Within PBEsol, Au2CdSiSe3Te (space group Cm) is found to have a theoretical bandgap of 0.00 eV.